Calculated properties

According to RPBE, the (0001) face of hexagonal Ca₂Os₃Zn in P6₃/mmc (slab: large) (remark: relaxed again to a volume 9% larger than its try's) has an adsorption energy of N by RPBE of -0.70 eV, an adsorption energy of O by RPBE of -0.19 eV and an adsorption energy of N less that of O by RPBE of -0.51 eV.
According to RPBE, the (001) face of orthorhombic DyCo₂In in Pmma has an adsorption energy of N by RPBE of -0.24 eV.
According to RPBE, the (010) face of orthorhombic CaLa₃Co₄Al₈ in Cmcm has an adsorption energy of N by RPBE of -0.95 eV.
According to RPBE, the (101̄1) face of epsilon carbide (Fe₃C) has an adsorption energy of N by RPBE of -0.60 eV.
At the RPBE level, rhombohedral ScNi₃Cu₂ in R3m (slab: large) (remark: +0.19 eV on another face) shows an adsorption energy of N by RPBE of -0.49 eV.
At the RPBE level, the (001) face of monoclinic ThAs₂ in P2₁/m shows an adsorption energy of N by RPBE of 0.81 eV.
At the RPBE level, the (001) surface of Mo5As4 in I4/m (slab: large) shows an adsorption energy of N by RPBE of -2.29 eV, an adsorption energy of O by RPBE of -1.70 eV and an adsorption energy of N less that of O by RPBE of -0.59 eV.
At the RPBE level, the (0001) face of rhombohedral Sc₄Rh₃Sn in R3̄m shows an adsorption energy of N by RPBE of -1.62 eV.
At the RPBE level, the (112) face of tetragonal La₄Bi₂O in I4/mmm shows an adsorption energy of N by RPBE of -2.45 eV.
At the RPBE level, the (201) surface of Sc2MgCo2 in P4/mbm shows an adsorption energy of N by RPBE of -1.45 eV.
At the RPBE level, the (001) surface of LuCoSi in P4/nmm shows an adsorption energy of N by RPBE of -0.94 eV.
At the RPBE level, the (001) surface of Ta3NbAs4 in Pmm2 shows an adsorption energy of N by RPBE of -1.51 eV.
At the RPBE level, the (100) face of orthorhombic Ba₃ZnO in Pnma shows an adsorption energy of N by RPBE of -0.76 eV.
At the RPBE level, the (110) surface of ScCo2RuB2 in Cmmm shows an adsorption energy of N by RPBE of -1.23 eV.
According to RPBE, the (100) face of tetragonal CaLuTl₂ in P4/mmm has an adsorption energy of N by RPBE of -1.15 eV.
According to RPBE, the (010) face of orthorhombic Na₂Ca₉Sn₃O₄ in Cmmm has an adsorption energy of N by RPBE of 0.41 eV.
According to RPBE, the (312̄) face of monoclinic Y₅GaTe₄ in C2/m has an adsorption energy of N by RPBE of -0.75 eV.
According to RPBE, the (001) face of monoclinic CaThSi₂ in C2/c has an adsorption energy of N by RPBE of -1.12 eV.
According to RPBE, the (111) face of cubic Pa₄Tc₇Ge₆ in Im3̄m has an adsorption energy of N by RPBE of -0.73 eV.
According to RPBE, tetragonal La₂Rh₂In in P4/mbm has an adsorption energy of N by RPBE of -1.25 eV.
At the RPBE level, the (112) face of tetragonal NiRh₃ in I4/mmm shows an adsorption energy of N by RPBE of -0.32 eV, an adsorption energy of O by RPBE of 0.41 eV and an adsorption energy of N less that of O by RPBE of -0.73 eV.
According to RPBE, the (201) surface of Sc4GeTe3 in Cmmm has an adsorption energy of N by RPBE of -0.48 eV.
At the RPBE level, hexagonal YRh₂ in P6₃/mmc shows an adsorption energy of N by RPBE of -0.71 eV.
According to RPBE, the (131) face of orthorhombic Y₂Si₃ in Cmcm has an adsorption energy of N by RPBE of -0.98 eV.
According to RPBE, the (001) surface of LaRu2Ge2 in I4/mmm has an adsorption energy of N by RPBE of 0.98 eV.
At the RPBE level, the (010) face of orthorhombic LaTh₂GeSi₄ in Amm2 shows an adsorption energy of N by RPBE of -0.94 eV.
According to RPBE, the (001) surface of La2PbBi in I41/amd has an adsorption energy of N by RPBE of -0.82 eV.
At the RPBE level, the (001) face of orthorhombic Zr₃Ru₁₂AlC₄ in Cmmm shows an adsorption energy of N by RPBE of -1.13 eV.
At the RPBE level, the (0001) face of hexagonal WSi₂ in P6₂22 shows an adsorption energy of N by RPBE of -0.85 eV.
According to RPBE, the (100) face of orthorhombic MnFe₂Al₂ in Cmmm (slab: large) has an adsorption energy of N by RPBE of -0.94 eV, an adsorption energy of O by RPBE of -0.73 eV and an adsorption energy of N less that of O by RPBE of -0.21 eV.
At the RPBE level, the (101̄) face of monoclinic Y₄GaTe₃ in P2/c shows an adsorption energy of N by RPBE of -1.00 eV.
According to RPBE, the (013) surface of La2Si3 in Imm2 has an adsorption energy of N by RPBE of -0.89 eV.